Calculated properties

Q: What does r2SCAN+SOC give for Y3ScGeBiSe2 [Pm]?
A: The D(E) averaged from about 0.2 eV below to about 0.2 eV above EF is 0.277 states/eV per atom.

Q: What does LDA+SOC give for trigonal Si6C5Sn [P3m1]?
A: The D(E) averaged from about 0.4 eV below to about 0.4 eV above EF is 0.246 states/eV per atom.

Q: What does LDA give for Pd4NiCuSn2 [Pmmm] (remark: doubtful: it includes the strain energy of another functional's geometry)?
A: The ΔEf is -0.38 eV atom⁻¹.

Task: estimate the MACE-MPA-0+D3(BJ) (machine-learned potential) result for K2SeCl2Br4 [I4/m].
Answer: ΔEf -1.27 eV atom⁻¹